{"formula": "CaCu2Si2", "sg": "I4/mmm", "case": "neutral Si vacancy, Si-rich", "xc": "DFT-r2SCAN", "formation energy E_f [eV]": 2.1}
{"formula": "In3GaO6", "sg": "R-3", "case": "neutral In vacancy, In-rich", "xc": "DFT-r2SCAN", "formation energy E_f [eV]": 8.4}
{"formula": "CoNi7Si8", "sg": "P-1", "case": "neutral Ni vacancy, site 2i at 0.29 0.6 0.38, Ni-rich", "xc": "DFT-r2SCAN", "formation energy E_f [eV]": 2.1}
{"formula": "ZnC4O4·2H2O", "sg": "C2/c", "case": "neutral H vacancy, site 8f at 0.03 0.19 0.94, H-rich", "xc": "DFT-r2SCAN", "formation energy E_f [eV]": 3.2}